{"formula": "V4Co2BeB12", "sg": "Immm, orthorhombic", "xc": "r²SCAN", "bulk modulus [GPa]": 286}
{"formula": "LiGd2HI4", "sg": "Pmma, orthorhombic", "xc": "r²SCAN", "bulk modulus [GPa]": 27}
{"formula": "kesterite copper magnesium tin sulfide", "xc": "r²SCAN+rVV10", "bulk modulus [GPa]": 74}
{"formula": "CaMnO2", "sg": "I-42d, tetragonal", "xc": "r²SCAN", "bulk modulus [GPa]": 100}
{"formula": "CoBr2", "sg": "P-3m1", "xc": "r²SCAN+rVV10", "bulk modulus [GPa]": 26, "lab value": "bulk modulus 24.9 GPa"}
{"formula": "Sc2TcO5", "sg": "C2/c, monoclinic", "xc": "r²SCAN", "bulk modulus [GPa]": 193}
{"formula": "Ti15Mn8Co8Ga", "sg": "R3m", "xc": "r²SCAN", "bulk modulus [GPa]": 173}
{"formula": "NaNiMn12Fe3W6O36", "sg": "P1", "xc": "r²SCAN+U", "bulk modulus [GPa]": 118}
{"formula": "Y4TiF16", "sg": "P-1", "xc": "r²SCAN+rVV10", "bulk modulus [GPa]": 39}
{"formula": "La4Fe6O15", "sg": "Cm", "xc": "r²SCAN", "bulk modulus [GPa]": 113}
{"formula": "Nb4Fe5Ge3", "sg": "C2/m, monoclinic", "xc": "r²SCAN", "bulk modulus [GPa]": 176}
{"formula": "1T-vanadium(IV) sulfide", "sg": "P-3m1, trigonal", "xc": "r²SCAN+rVV10", "bulk modulus [GPa]": 42}
{"formula": "Li5VP3", "sg": "Imm2, orthorhombic", "xc": "r²SCAN", "bulk modulus [GPa]": 48}
{"formula": "Fe8S7Cl", "sg": "P4mm", "xc": "r²SCAN", "bulk modulus [GPa]": 20}
{"formula": "SrNi2(PO4)2", "sg": "R-3", "xc": "r²SCAN+U", "bulk modulus [GPa]": 83}
{"formula": "Co3PdAs2", "sg": "P4mm", "xc": "r²SCAN", "bulk modulus [GPa]": 162}
{"formula": "Ti2Si2O7", "sg": "Fdd2", "xc": "r²SCAN+U", "bulk modulus [GPa]": 167}
{"formula": "spinel nickel orthogermanate", "xc": "r²SCAN", "bulk modulus [GPa]": 210, "lab value": "bulk modulus 203 GPa"}
{"formula": "Ti5Mn4Ga", "sg": "P4/mmm, tetragonal", "xc": "PBEsol", "bulk modulus [GPa]": 174}
{"formula": "aluminium monoxycarbide (Al2CO)", "sg": "R-3m, rhombohedral", "xc": "r²SCAN", "bulk modulus [GPa]": 204}
{"formula": "Ra2Ge", "sg": "Fm-3m, cubic", "xc": "r²SCAN", "bulk modulus [GPa]": 20}
{"formula": "Zr6MnTe2", "sg": "P-62m, hexagonal", "xc": "r²SCAN", "bulk modulus [GPa]": 109}
{"formula": "Fe8O9(OH)6", "sg": "Pm, monoclinic", "xc": "r²SCAN+U+rVV10", "bulk modulus [GPa]": 136}
{"formula": "LaRuBeZn", "sg": "Pmma, orthorhombic", "xc": "r²SCAN+rVV10", "bulk modulus [GPa]": 82}